crystal & case & method & remark & result \\
\hline
α-cristobalite SiO2(101) with a single-silanol density of 4.9 nm⁻² & band of the rock of CH3 bonded to C (mixed with the rock of CH2 bonded to C and Ru; the higher in wavenumber of 2 such; one mode per cell) at the reacting site after the step O-H* + Ru(EtCp)(dmpd) → O-Ru(dmpd)* + EtCpH (dmpd = 2,4-dimethylpentadienyl), computational cell 1.6 nm² in area & PBEsol & not checked against measurements; the product may have lower forms; rough, from few k-points & IR intensity per cell summed over both in-plane directions 3.6 km/mol \\
hydroxylated monoclinic HfO2(-111), with 2.3 terminal OH and 2.3 bridging OH per nm² & band of the bend of OH bonded to two Hf (the highest in wavenumber of 4 such; one mode per cell) at the reacting site after the step O-H* + SiH3(NSi2H6) → O-SiH3* + disilazane, 1.3 nm² cell & PBEsol & not checked against measurements; the product may have lower forms & per-cell infrared absorption intensity for light polarized normal to the surface 0.8 km/mol \\
OH-terminated α-Al2O3(0001) with 15.3 bridging OH nm⁻² & band of the O-H stretch of weakly hydrogen-bonded OH bonded to two Al (the higher in wavenumber of 2 such; one mode per cell) at the reacting site before the step O-SiMe3* + ZnEt2 → O-ZnEt* + SiMe3Et (earlier: SiMe3(NMe2) binds at O-H and loses NMe2 as HNMe2), computational cell 1.4 nm² in area & rev-vdW-DF2 & not checked against measurements & per-cell infrared absorption intensity for light polarized normal to the surface 53 km/mol \\
(110)-oriented silicon with hydrogen surface termination outside the reaction site & band of the bend of SiH bonded to three Si (the lower in wavenumber of 2 such; 2 modes per cell) at the reacting site after the step Ge2H6(g) → GeH3* + GeH3* (at two bonded surface atoms (bare Ge and bare Ge)), computational cell 1.3 nm² in area & r²SCAN+rVV10 & not checked against measurements; the product may have lower forms & per-cell infrared absorption intensity for light polarized normal to the surface 0.9 km/mol \\